At the RPBE//rev-vdW-DF2 level, the reaction Al(CH3)3Cl* → Al(CH3)2Cl* + CH3* on Rh(111) (remark: this method puts whole depositions too far uphill; a pose with a barely broken bond is lower) shows a reaction energy E_rxn, non-interacting separate adsorbates of -0.74 eV.

According to HSE06, Pt on Si's site in α-quartz SiO2 in P3221 (net spin 1 μB at charge -1 and 0 μB at charge -2, in a metastable form at charge -2) (remark: such values missed their lab check) has a Franck–Condon relaxation energy in charge state -1 after a vertical transition from charge state -2 of 1.06 eV, a SHR in charge state -1, from the geometry of charge state -2 of 31, a 1D effective phonon energy ħΩ, charge -1, -1/-2 CCD of 26 meV, a Franck–Condon relaxation energy in charge state -2 after a vertical transition from charge state -1 of 1.13 eV, a SHR in charge state -2, from the geometry of charge state -1 of 32 and a 1D effective phonon energy ħΩ, charge -2, -1/-2 CCD of 27 meV.

At the r²SCAN+rVV10 level, wurtzite ZnO with silicon substituted on 4.17% of cation sites and a compensating cation-vacancy concentration of 4.17% of cation sites (zero stress, one Zn44Si2O48 special quasirandom structure (SQS)) shows a crystal volume per cation-sublattice site of 23.16 Å³, a unit-cell c/a ratio of 1.611 and a ⟨u⟩ of 0.3804.

According to HSE06, the N–C complex (N_O–C_O) in sapphire (Al2O3) (charge +2, spin 1/2, about C1 symmetry, nucleus: Al with 5 O at 1.82 to 2.01 Å and 1 N at 2.25 Å, 3.17 Å from the atom with the most spin) has a ²⁷Al quadrupolar coupling constant of 4.40 MHz, a η of 0.27, a net spin within the atom's Voronoi cell of 0.015 electrons, a l = 0 projected spin population in the atom's PAW sphere of 0.002 electrons, a local p-channel spin population (PAW-sphere projection) of 0.005 electrons and an atomic d spin population ρd (PAW sphere) of 0.003 electrons.

According to LAK on r²SCAN geometries, an In atom (with a share of the trapped electrons; neighbours O at 2.06, 2.22, 2.23, 2.29 and 2.53 Å; nearest metal In at 2.82 Å; 2.01 Å from the defect) at an O vacancy (charge 0; the missing O was bonded to 3 In and 1 Ga; nearest metals In at 1.9 Å, In at 2.0 Å, In at 2.5 Å, Ga at 2.5 Å and Ga at 2.9 Å) in amorphous InGaZnO4 (remark: such values missed their lab check, which had only other elements; a learned potential made the glass) has a ¹¹⁵In quadrupolar coupling constant C_Q of 160 MHz and a quadrupole asymmetry parameter η of 0.80.

At the RPBE//r²SCAN+rVV10 level, bis(cyclopentadienyl)cobalt adsorbed on TiN(111), with a full layer of O in the places of the next N, and H on one O in three (0.93 nm² cell) (remark: not checked against measurements) shows a molecular adsorption energy (negative if bound) of 0.06 eV.

At the r2SCAN level, the asymmetric 25° (-2 2 0 5)/(-1 1 0 1) grain boundary in hcp Ru (remark: not checked against measurements) shows a grain boundary energy per unit area of 1.49 J m-2.

According to r²SCAN+rVV10, a free-standing HfO2 slab (parent phase: polar orthorhombic Pca21, orientation: (001), cation layers: 4) (polar c axis, OH⁻ groups added to the positive face and H⁺ ions to the negative face, 1 of each per 26 Å² surface cell) (remark: not checked against measurements; rough, as the bare film leaves this phase) has an E_ads per charge pair put on the faces of the bare film by taking up H2O (negative if favourable) of -1.329 eV.

At the optB88-vdW//rev-vdW-DF2 level, the Si(CH3)(OH)* fragmentation step giving SiCH3* + OH* on an Mo(110) slab (remark: the same calculation in rev-vdW-DF2 missed its lab check) shows an Ea from the adsorbed reactant of 0.19 eV.

At the r²SCAN-D4/SMD//B3LYP-D4 with no outer waters level, the aqueous conversion of [In(C2H4NO2)(H2O)4]²⁺ (octahedral, singlet, ligand bound by 1 O on N and 1 carbonyl O, protonated at amide N) to [In(C2H4NO2)(H2O)6]²⁺ (dodecahedral, singlet, ligand bound by 1 O on N and 1 carbonyl O, protonated at amide N) (balanced by liquid water; ligand, in any protonation state: acetohydroxamate) (remark: not checked against measurements) shows a standard Gibbs free energy change at 25 °C of 18.0 kJ mol⁻¹.

At the B3LYP-D4/C-PCM level, the aqueous cleavage of the Si-N bond of SiF3-NHSiH3 (a cluster model of silicon nitride) by water (helped by H2SO4) (3 further explicit waters, etchant at 1 mol/L, its parts already together, associative path) (remark: this method missed its lab check; rough, as its top isn't a saddle; ωB97M-V's Si-N barriers are far below those from measured etch rates) shows a ΔG at 25 °C from the lower to the upper of the two points defining the ωB97M-V barrier of 39.7 kJ mol⁻¹.

At the r2SCAN level, the O–H complex (O_i–H_i) in β-Ga2O3 (charge +1, at a 3-fold site of O, C1 symmetry, local vibrational mode: the 4th highest of 4, a bend or wag of H across its bond to O) shows a harmonic frequency of 956 cm^-1 and a harmonic LVM frequency with one ¹⁶O located 1.01 Å from the defect H replaced by ¹⁸O of 951 cm^-1.

At the rev-vdW-DF2//r²SCAN+rVV10 level, the reaction O-H* + HfCl4 → O-HfCl3* + HCl on β-phase Si3N4(0001) covered by 6.0 OH and 6.0 NH per nm² (1.50 nm² of surface per supercell) (remark: not checked against measurements; the slab has a lower form) shows an energy of the adsorbed products relative to the separated reactants of 0.08 eV, a reaction energy including product desorption, relative to the separated reactants of 0.43 eV, an overall energy change from isolated reactants to isolated products (with annealing of the surface) of -0.03 eV and an energy cost of desorbing the volatile by-product of 0.35 eV.

According to RPBE-D3//r²SCAN+rVV10, HNMe2 adsorbed on bare Si0.5Ge0.5(100), with buckled dimers (p(2×2)) (not dissociated, surface concentration 0.82E14 cm-2) (remark: the same calculation in r2SCAN+rVV10 missed its lab check; one random arrangement of the alloy) has a binding energy to the surface (negative if bound) of -1.54 eV.

At the B3LYP-D4/C-PCM with no outer waters level, C4H5NO4²⁻ dissolved in water (singlet; ligand, in any protonation state: iminodiacetate) shows a length of the N–H bond to the most positive H atom of 1.020 Å and a zero-point vibrational energy (ZPVE) of 255.0 kJ mol⁻¹.

At the rev-vdW-DF2//r²SCAN+rVV10 level, the etch reaction AlF3(s) + 2 HI(g) → AlFI2(g) + 2 HF(g) of solid AlF3 in R-3c (remark: only r2SCAN+rVV10 has a lab check's verdict) shows an energy change of the overall reaction per etched atom of 3.52 eV.